DFT results

CsLuTe2 (space group P63/mmc)
functional: r²SCAN
directionally averaged hole effective mass (harmonic mean): 0.412 m0
G_VRH: 18.27 GPa
Hill-averaged Young's modulus: 45.59 GPa
second-order elastic constant C11: 52.18 GPa
second-order elastic constant C12: 18.38 GPa

rhombohedral La3AlO6 (space group R-3), at a pressure of 9 GPa
functional: r²SCAN
directionally averaged hole effective mass (harmonic mean): 1.319 m0

cubic TaNiGa (space group F-43m)
functional: rSCAN
directionally averaged hole effective mass (harmonic mean): 0.214 m0

tetragonal GaAl4As4Sb (space group I-4m2)
functional: SCAN
directionally averaged hole effective mass (harmonic mean): 0.222 m0

triclinic C10H24Cu2N4O8 (space group P-1), at a pressure of 2 GPa
functional: LDA+U
remark: not the ground state; doubtful
directionally averaged hole effective mass (harmonic mean): 2.252 m0

C2H4N2S2 (space group P21/c), at 3 GPa
functional: r2SCAN+D3(BJ)
remark: doubtful
directionally averaged hole effective mass (harmonic mean): 2.398 m0

AgZnGaS3 (space group Cm), +1% biaxial strain in the (001) plane
functional: GGA-PBEsol
remark: doubtful
directionally averaged hole effective mass (harmonic mean): 1.105 m0

trigonal Bi2S3 (space group P31c)
functional: LDA
remark: doubtful
directionally averaged hole effective mass (harmonic mean): 1.122 m0